DFT results

compound	symmetry	case	method	remark	result
amorphous SiO2 with a surface OH density of 4.1 nm⁻²	-	band of the Hf-Cl stretch of Cl bonded to Hf (one mode per cell) at the reacting site before the step O-H* + (O)2HfCl2* → (O)3HfCl* + HCl (earlier: HfCl4 binds at O-H and loses Cl as HCl, then the grafted group loses Cl as HCl to another O-H), 1.5 nm² cell	r2SCAN+rVV10	such values missed their lab check in r2SCAN+rVV10; one small patch, and a learned potential made the glass; less sure, as it couples to atoms that were held	harmonic frequency 397 cm⁻¹; harmonic wavenumber ν̃ of the deuterated analogue (D instead of H) 399 cm⁻¹
Si(100)-(2×1)-H phase with all dimers doubly occupied as H–Si–Si–H	-	band of the C-H stretch of CH2 bonded to two C (mixed with the antisymmetric C-H stretch of CH2 bonded to C and Si; one mode per cell) at the reacting site after the step Si-H* + Si(nPr)Cl3 → Si-Si(nPr)Cl2* + HCl, 1.2 nm² cell	r2SCAN+rVV10	the product may have lower forms	harmonic frequency 3030 cm⁻¹; Morse estimate of the anharmonic vibrational wave number 2900 cm⁻¹; harmonic wavenumber ν̃ of the deuterated analogue (D instead of H) 2243 cm⁻¹
C	Fd-3m	vacancy of C next to interstitial H, charge -1, C3v symmetry, local vibrational mode: the 2nd highest of 2, a bend or wag of H across its bond to C, 2-fold degenerate	HSE06 at r2SCAN's lattice	-	harmonic vibrational frequency 1410 cm⁻¹
(0001) face of beta-Si3N4 carrying 6.0 NH2 sites and 6.0 NH sites per nm²	-	band of the rock of CH2 bonded to C and N (mixed with the rock of CH3 bonded to C; the higher in wavenumber of 2 such; one mode per cell) at the reacting site after the step N-H* + Hf(NEtMe)4 → N-Hf(NEtMe)3* + HNEtMe, 1.5 nm² cell	DFT-PBEsol	such values missed their lab check in r2SCAN+rVV10; the product may have lower forms	harmonic frequency 1144 cm⁻¹
hydroxylated monoclinic HfO2(-111) slab carrying 2.3 bridging and 2.3 terminal OH groups per square nanometer	-	gain peak (mostly the O-H stretch of weakly hydrogen-bonded OH bonded to Hf; the higher in wavenumber of 2 such) in the infrared difference spectrum (after less before, reacting groups only, field normal to the surface, 20 cm-1 line width) of the step O-H* + HfI4 → O-HfI3* + HI, 1.3 nm² cell	r2SCAN+rVV10	such values missed their lab check in r2SCAN+rVV10; the product may have lower forms	harmonic frequency 3756 cm⁻¹